| Crystal | Symmetry | Case | Functional | Remark | Result |
|---|---|---|---|---|---|
| PbSnSSe | Cm | (010) surface, 12.6 Å film | GGA-PBEsol | - | electron affinity 3.54 eV |
| Pd3In | Pm-3m | point defect Bi_Pd, 1-in-24 replacement | LDA | - | density of states within about 0.4 eV of the Fermi level 0.491 states/eV per atom |
| inverse Heusler Fe2CoAl | - | (110) slab, 9.9 Å thick layer | HSE | doubtful | work function 4.81 eV |
| Sr3NbTi2O9 | P-3m1 | Cl substituting for O (next to 2 Ti), 1 in 27 | HSE | - | density of states within about 0.4 eV of the Fermi level 0.188 states/eV per atom |
| SrRu2GeP | I4mm | point defect Ca_Sr, x_Ca = 20% | BEEF-vdW | - | density of states within about 0.4 eV of the Fermi level 0.477 states/eV per atom |
| Ti2TaRh3 | P4/mmm | (110) slab, 6.2 Å thick layer | BEEF-vdW | - | density of states within about 0.2 eV of the Fermi level 0.849 states/eV per atom |
| Ni3Fe | R-3m | (11-20) slab, 3.7 Å thick layer | HSE12s | doubtful: it includes the strain energy of another functional's geometry | surface energy 1.28 J/m² |
| Mg2Pt4Pd2B | - | slab cut parallel to the (101) plane, around 9 Å thick, {111} surface in the parent cubic setting, substitutional Ag on the outermost Mg sites | PBEsol+DMFT | - | largest lasting moment of a d shell in the paramagnet 0.013 μB; largest instantaneous moment of a d shell 0.680 μB; mass enhancement of the quasiparticles 1.005 |
| Mn2VCr3W2O16 | Imm2 | - | GGA-PBEsol | not the ground state | volume 10.0 Å³ per atom |
| TiNi2Al | Fm-3m | Pb substituting for Al, 1 in 8 | GGA-PBEsol | - | lattice constant a 5.868 Å; mean distance from the doped site to its 8 nearest neighbours 2.672 Å; change in volume per atom 2.168 % |
| Ir2CoNiAl4 | P4/mmm | - | PBEsol+DMFT | - | largest lasting moment of a d shell in the paramagnet 0.341 μB; largest instantaneous moment of a d shell 1.356 μB |
| Sc6FeRu8Sn3 | Cm | intermediate pair configuration | GGA-PBEsol | doubtful: the reference from which the result counts may be unsound | interaction energy of the pair (negative for attraction) -0.014 eV |
| ordered CsCuS0.5Se0.5 | Amm2 | neutral point defect V_S, periodic cell with 36 atoms | HSE | - | mean outward shift of the defect site's first shell of neighbours -0.108 Å; largest shift of a host atom 0.133 Å |
| LaPtSn | P31m | - | GGA-PBEsol | - | density of states within about 0.4 eV of the Fermi level 0.394 states/eV per atom |
| W2Co3Ni3 | R32 | - | WC | doubtful: it includes the strain energy of another functional's geometry | energy of formation -0.05 eV per atom |
| Rb2CaZn2S4 | C2/m | (010) slab, 4.0 Å thick layer | PET-OMat-S (machine-learned potential) | - | surface energy 0.28 J/m² |